First-principles data

1. Sc2Ni2Zn, (010) film, about 8 Å thick (on the ordered crystal's own axes): HISS computed bandgap 0.0 eV
2. Heusler VNi2Ga: PBEsol+DMFT computed bandgap 0.0 eV
3. trigonal InAl2PSb2 in P3m1, #156, (11-20) facet, 8.5 Å film: r2SCAN computed bandgap 1.2 eV
4. monoclinic Ba2GeBi2 in C2/m, #12, (010) facet, 9.2 Å film: HSE06 computed bandgap 0.3 eV
5. rhombohedral Fe2PtNi in R-3m, #166, (10-10) facet, 6.0 Å film: HSE06 computed bandgap 0.0 eV
6. orthorhombic Rb2PdCl3I in Amm2, #38, (110) facet, 8.2 Å film: HSE06 computed bandgap 2.7 eV
7. orthorhombic Pd3Bi in Pmma, #51, (100) facet, 16.4 Å film: HSE12 computed bandgap 0.0 eV
8. Hf4ZrC5 in I4/mmm, (110) surface, 6.9 Å film: HSE06 computed bandgap 0.0 eV